Computed values

orthorhombic SrLa2Ir6Si6 in Fmmm, #69
functional: N12
remark: doubtful: it includes the strain energy of another functional's geometry
excess enthalpy over a mechanical mixture of I4/mmm SrIr2Si2 and I4/mmm LaIr2Si2: -0.069 meV atom⁻¹